Calculated properties

1. tetragonal BaCu4O17P4V [P4212]: r²SCAN+U net magnetization 0.00 μB/atom
2. hexagonal BaMn2O6Sr [P63/mmc]: r²SCAN+U Ba RMS displacement per axis at 298 K 0.079 Å, Sr RMS displacement per axis at 298 K 0.085 Å, Mn RMS displacement per axis at 298 K 0.055 Å, O RMS displacement per axis at 298 K 0.082 Å